DFT results

| formula | functional | remark | activation energy for penetration of the sheet from the site where it lands [eV] |
|---|---|---|---|
| isolated Y atom on substrate-free 1H-MoTe2 single layer with a through-thickness Te divacancy, one Te atom missing from each face at the same lateral site | RPBE on r2SCAN+rVV10 geometries | not checked against measurements; a trap on the path costs more to leave; leaving the opening costs more | 0.95 |
| one Co atom on free-standing graphene with a single C vacancy, at 6% biaxial tension | rev-vdW-DF2 on r2SCAN+rVV10 geometries | not checked against measurements; leaving the opening costs more | 1.04 |